DFT results

- wurtzite InSb [P63mc]: r²SCAN+rVV10 density 5.65 g cm⁻³, E_compound − E_competing phases 11 meV atom⁻¹, E_coh 2.90 eV atom⁻¹ [observed: InSb (F-43m): density 5.78 g/cm³ (300 K); InSb (zincblende, F-43m): cohesive energy 2.8 eV per atom]
- rhombohedral calcium orthosilicate [R-3, rhombohedral]: r2SCAN enthalpy of formation -3.25 eV atom⁻¹ [observed: Ca2SiO4 (β-larnite, P21/c): formation enthalpy -2308 kJ/mol (298 K)]
- ScAl3C3 [P63/mmc], (10-11) surface: r2SCAN (remark: may be polar) surface energy σ 2.31 J m⁻²
- rhombohedral Rh3GaO6 [R3, rhombohedral]: HSE06 calculated direct band gap 3.11 eV
- monoclinic ordered AgAlTe0.5S1.5 [C2, monoclinic]: r2SCAN bulk modulus B 60 GPa
- tetragonal Al7Cu9Te16 [P-4, tetragonal]: r2SCAN density 5.36 g cm⁻³, E_compound − E_competing phases 2 meV atom⁻¹, E_coh 3.40 eV atom⁻¹, total density of states (TDOS) at EF 0.27 per eV per atom
- monoclinic NbScSr2O6 [P21/c, monoclinic], (112) face: r2SCAN surface energy σ 1.35 J m⁻²
- cubic Sn7Co16Fe8B [Fm-3m, cubic]: r2SCAN atomic volume 12.8 Å³ per atom